First-principles data

1. Ge(100)-(2×1)-H phase with all dimers doubly occupied as H–Ge–Ge–H, band of the antisymmetric deformation of CH3 bonded to N (mixed with the antisymmetric deformation of CH3 bonded to C; scissor of CH2 bonded to C and N; the higher in wavenumber of 2 such; 4 modes per cell) at the reacting site after the step Ge-H* + Hf(NEtMe)4 → Ge-Hf(NEtMe)3* + HNEtMe, lateral cell size 1.3 nm²: r2SCAN+rVV10 (remark: not checked against measurements; this method's intensities are noisy on Si and Ge, and weak ones by twofold or more; the product may have lower forms) infrared intensity per cell for polarization perpendicular to the surface 8.8 km/mol
2. osmium monosilicide (OsSi) (space group Pm-3m, #221), randomly distributed substitutional Os on Si sites, 12% of Si sites, equivalent to 6.1 per 100 total lattice sites: LDA on PBEsol geometries (remark: run without spin, though such a defect may be magnetic) electronic density of states at the Fermi energy, N(EF) 0.33 states/(eV atom)
3. the gas-phase reaction [Rh(CO)4]2 → 2 Rh(CO)4: CCSD(T)//PBE0-D3(BJ) (remark: not checked against measurements; the dimer is a loose pair) reaction enthalpy for dissociation at 298 K 182.0 kJ/mol
4. bare Cu(111), reaction [C8H17S]* + HfCp(NMe2)3 → NMe2* + [C8H17S]Hf(C5H5)(NMe2)2 (HfCp(NMe2)3 = (cyclopentadienyl)tris(dimethylamido)hafnium) at a full inhibitor layer of 1-octanethiol (bound by OctSH → C8H17S* + ½ H2; 6.1 per nm²), less one molecule per cell,, 1.48 nm² cell, gas at 10 Pa: transition-state theory on rev-vdW-DF2//r2SCAN+rVV10 (remark: not checked against measurements; a lower path may exist; from a constrained structure, not a true saddle; with estimated vibrations) base-10 logarithm of the unimolecular rate constant from the adsorbed state in s⁻¹ at 250 °C -51.7
5. Cl-substituted hydroxylated α-Al2O3(0001), initially 15.3 bridging OH per nm², with 10.2 per nm² of them replaced by Cl, lateral cell area of 1.37 nm²: rev-vdW-DF2//r2SCAN+rVV10 (remark: a rebuilt layer, which a real surface needn't reach) ΔE_vac vs. the unmodified surface (referenced to the potential deep in the slab) 2.99 eV
6. Mo at the (21-31) twin boundary in hcp Ru, 1.07 solute atoms per nm²: RPBE (remark: the same calculation in r2SCAN missed its lab check) segregation energy at the most stable site, relative to the most stable site in bulk Ru (negative = bound) -0.28 eV
7. P21/c monoclinic phase of Hf0.5Zr0.5O2 with Ba dopants at 6.25% of cation sites and charge-neutralizing O vacancies at 3.12% of sites, fully relaxed Hf15Zr15Ba2O62 supercell, one special quasi-random structure: r2SCAN+rVV10 (remark: not checked against measurements) energy above the polar orthorhombic phase (Pca2_1) -13.0 meV per formula unit
8. isolated neutral S–Xe atom pair, lowest state found, referenced to the free atoms: scalar-relativistic PBE0 (remark: not checked against measurements) two-body interaction energy at 1.2 Å separation 77.85 eV, two-body interaction energy at 1.3 Å separation 52.47 eV, two-body interaction energy at 1.4 Å separation 34.79 eV, two-body interaction energy at 1.5 Å separation 22.73 eV, two-body interaction energy at 1.6 Å separation 14.62 eV, two-body interaction energy at 1.8 Å separation 5.733 eV
9. the aqueous equilibrium [Ga(H2O)6]³⁺ + C2F3O2⁻ ⇌ [Ga(C2F3O2)(H2O)5]²⁺ + H2O, ligand, in any protonation state: trifluoroacetate: LC-ωPBE-D3(BJ)/SMD//B3LYP-D4 with no outer waters (remark: the same calculation in ωB97M-V/SMD missed its lab check; the method's mean absolute error on like measurements is 8.8 log units) base-10 logarithm of the binding constant K at 25 °C 6.1
10. polar orthorhombic (Pca2_1) HfO2, Y on 6.25% of cation sites, Sc on 6.25% of cation sites, compensating O vacancies on 3.12% of O sites, fully relaxed Hf28Y2Sc2O62 supercell, one special quasi-random structure: HSE average clamped static dielectric constant 20.9, static dielectric tensor component ε11 at fixed strain, with 1 along the long axis a 18.5, static relative permittivity εr along the b axis at constant strain 21.3, ε33^S (static, polar axis c) 22.9
11. RuAl (space group Pm-3m), Mn migration by the vacancy mechanism, on Al's site, paired with a vacancy of Al: r²SCAN (remark: not checked against measurements; activation energies built on it missed their lab check) Em (3D) 4.17 eV, highest saddle-point energy for solute jumps, relative to the most stable solute–vacancy pair 4.17 eV
12. hydroxylated (-111) surface of monoclinic ZrO2 with 4.5 bridging OH groups per nm², surface Zr atom (bonded to 6 O, and to O of the adsorbate; 1.8 Å below the adsorbate-free surface's top heavy atom) beside intact adsorbed MoO2Cl2, adsorbed at a surface density of 0.75 × 10¹⁴ per cm²: r2SCAN ΔSCF on r2SCAN+rVV10 geometries (remark: its lab check passed, but had no case like this; a bond of the surface opens; less sure for a transition metal in a compound) Zr 3d5/2 CLS relative to the substrate component 0.12 eV, Zr 3d5/2 BE shift from the substrate line (initial-state part only) 0.07 eV, final-state contribution to the Zr 3d5/2 core-level shift relative to the substrate peak 0.05 eV
13. polar orthorhombic (Pca21) Hf0.5Zr0.5O2 with Ga on 6.25% of the cation sites and compensating vacancies on 1.56% of the O sites, clamped to the polar phase's (001) plane at +1% biaxial strain, in its own lowest orientation, one quasi-random Hf15Zr15Ga2O63 cell: DFT-LDA (remark: not checked against measurements) calculated band-gap energy (counting any defect levels) 3.5 eV
14. amorphous In-Zn oxide (In:Zn = 1:1), 15 non-hydroxyl O atoms (those within 4 Å of the defect) at interstitial H (charge +1; as a hydroxyl; nearest metals Zn at 2.4 Å, Zn at 2.6 Å, In at 2.6 Å, In at 2.8 Å and In at 3.0 Å): r²SCAN (remark: not checked against measurements; a learned potential made the glass; without the cell's charged background, about 0.2 eV higher per unit of positive charge) mean O 1s ΔBE (initial state, same atoms, defective minus defect-free) 0.15 eV
15. erbium-doped HfO2 in the polar Pca2_1 phase, Er on 6.25% of cation sites with compensating V_O on 1.56% of O sites, (001) thin film under +2% epitaxial strain, equal biaxial, one Hf30Er2O63 SQS supercell, single-domain, Cartesian 1 along the longest lattice vector of the polar cell, 3 along +P with fluorite as the zero of polarization: DFT-LDA (remark: not checked against measurements) elastic constant C11 319 GPa, elastic constant C22 377 GPa, elastic constant C33 355 GPa, elastic constant C23 118 GPa, elastic constant C13 101 GPa, elastic constant C12 110 GPa
16. an intermediate of the gas-phase reaction HfCpCl3 + SiH3OSiOSiH3 → Hf(SiCl(OSiH3)2)CpCl2, singlet, with both the old and the new bonds; second reactant: a molecular model of a twofold Si, which is a silylene; surface modeled: silica: PW6B95-D3(BJ)//ωB97X-D3(BJ) (remark: not checked against measurements) ΔH(298 K) relative to separated reactants -86.9 kJ/mol
17. gaseous Nb(OEt)2, name: diethoxoniobium: PBE0-D3(BJ)//ωB97X-D3(BJ) (remark: not checked against measurements) IE_v 6.72 eV, adiabatic ionisation potential (AIP) 6.52 eV, EA (vertical) 0.26 eV, adiabatic electron affinity 0.31 eV, E(neutral) − E(anion) at the anion's equilibrium geometry 0.31 eV
18. H-loss channel forming SbHF⁻ in DEA to gaseous SbH2F: PBE0-D3(BJ)//ωB97X-D3(BJ) (remark: not checked against measurements) thermodynamic energy threshold E_thr at 0 K 1.30 eV
19. rutile TiO2 with 1 Al for Ti and 1 F for O in 8 formula units, lowest arrangement found, (001) film at +2% biaxial strain, space group Cm, the ideal rutile cell's axes a ≤ b: GGA-PBEsol (remark: not checked against measurements) a-axis length 4.674 angstrom, cell parameter along the b axis 4.674 angstrom, lattice parameter c 2.901 angstrom, V per formula unit 31.69 Å³, largest deviation of α, β or γ from 90° 1.0 degrees
20. NbBr4 → NbBr3 + Br (gas phase): ωB97M-V//ωB97X-D3(BJ) (remark: not checked against measurements) bond dissociation energy (BDE) at 0 K 3.32 eV
21. diamond cubic silicon (space group Fd-3m, #227), substitutional Cu atom (Cu_Si), charge +1, spin 1, about C3v symmetry, nucleus: Cu with 4 Si at 2.35 to 2.42 Å, part of the defect and with the most spin: DD-PBE0 on HSE06 geometries (remark: the ground state is unsure) Voronoi atomic spin population ρ 0.326 electrons
22. gallium phosphide (GaP) (space group F-43m, #216), (111) coherent twin boundary, ortho-twin: LDA on r2SCAN geometries (remark: not checked against measurements) planar fault energy 17.0 mJ/m²
23. Ir(111) slab with a p(2×2) array of O adatoms in threefold fcc positions (¼ monolayer), surface Ir atom (bonded to 9 Ir, and to Cl of the adsorbate; 1.2 Å below the adsorbate-free surface's top heavy atom; one of 2 alike) beside intact adsorbed HfCl4, adsorbed at a surface density of 0.98 × 10¹⁴ per cm²: RPBE ΔSCF on r2SCAN+rVV10 geometries (remark: its lab check passed, but had no case like this) Ir 4f7/2 BE (vs. EF, one-point calibration to experiment) 60.47 eV, Ir 4f7/2 CLS relative to the substrate component -0.34 eV
24. indium zinc oxide (amorphous, 1 In per 3 Zn), Zn atom (bonded to 5 O; 3.91 Å from the defect) at interstitial H (charge +1; as a hydroxyl; nearest metals Zn at 2.1 Å, Zn at 2.4 Å, In at 2.6 Å, In at 2.7 Å and Zn at 2.7 Å): r²SCAN (remark: such values missed their lab check; a learned potential made the glass; includes a lasting rearrangement of the glass) nuclear quadrupole coupling constant C_Q of ⁶⁷Zn -21.1 MHz, quadrupolar asymmetry parameter ηQ 0.32
25. gaseous NbF4(NHMe), name: tetrafluoro(methylamido)niobium: ωB97M-V//ωB97X-D3(BJ) proportion of Nb 4d character in the extra electron's orbital in the optimised anion structure 74 %, proportion of F 2p character in the extra electron's orbital in the optimised anion structure 15 %, added-electron orbital character not attributable to occupied free-atom shells (geometry-optimized anion) 8 %, root-mean-square radius of the excess electron's orbital at the optimized anion geometry 1.4 angstrom
26. gaseous AsHF2, name: difluoroarsine: binary-encounter-Bethe (BEB) theory on Hartree-Fock orbitals with an ωB97M-V threshold (remark: not checked against measurements) peak total electron-impact ionisation cross-section 5.24 Å², electron ionization (EI) cross-section peak energy 96 eV
27. ordered Ga0.125Al0.875N (space group Cm, #8), Cd on the Ga site (Cd_Ga), alloy with ordered site occupancies: HSE nearest-neighbor Cd-N distance (charge state +1) 2.08 angstrom, Cd displacement from the ideal lattice site, charge state +1 0.09 angstrom, nearest-neighbor Cd-N distance (charge state 0) 2.12 angstrom, Cd displacement from the ideal lattice site, charge state 0 0.06 angstrom, nearest-neighbor Cd-N distance (charge state -1) 2.15 angstrom, Cd displacement from the ideal lattice site, charge state -1 0.02 angstrom
28. reaction TaH2F(g) + e⁻ → TaH2(g) + F⁻(g): B2GP-PLYP-D3(BJ)//ωB97X-D3(BJ) (remark: not checked against measurements; a ground state's spin is unsure) thermodynamic energy threshold E_thr at 0 K 3.57 eV
29. Co(CH2CHCH)(CO)3(a) → Co(CO)3(a) + CH2CHCH(a), CoAl(110), Al/Co termination: r2SCAN+rVV10//rev-vdW-DF2 (remark: the same calculation in rev-vdW-DF2 missed its lab check; the energy of spin polarization is rev-vdW-DF2's; the program warned about an electronic state; the slab's lower magnetic state isn't used) forward barrier Ea,fwd, referenced to the adsorbed reactant 0.03 eV
30. amorphous In-Ga-Zn oxide (In:Ga:Zn = 1:1:2), O atom (bonded to 2 In and 1 Ga; to 2 In, 1 Ga and 1 Zn without the defect; 2.78 Å from the defect) at an O vacancy holding one H (charge +1; as H on metal; the missing O was bonded to 1 In, 1 Ga and 2 Zn; nearest metals Zn at 2.0 Å, Zn at 2.0 Å, In at 2.2 Å, Ga at 2.5 Å and Zn at 3.4 Å): LAK on r2SCAN geometries (remark: such values missed their lab check; a learned potential made the glass) nuclear quadrupole coupling constant C_Q of ¹⁷O 3.41 MHz
31. hydrogen interstitial defect in amorphous In-Ga-Zn oxide of metal composition In:Ga:Zn = 2:2:1, simulation cell of 168 atoms, sample ID 1, Fermi level at the conduction band bottom, energies vs. ½H2: DD-PBE0 (remark: a learned potential made the glass; the activation energy is too high, to judge by measurements) sum of the lowest formation energy and the long-range migration barrier, charge +1 0.69 eV
32. interstitial In in porous organosilicate glass (SiCOH) (methyl:Si ratio 2:3), in the 0 charge state, mean over the most stable site of each cell: DD-PBE0 on r2SCAN geometries (remark: not checked against measurements; the glass is a bond-switching model) incorporation energy relative to an isolated In atom -0.16 eV